Compound	Symmetry	Functional	Bulk modulus [GPa]
CaAlRhO4	Pnma	r²SCAN	201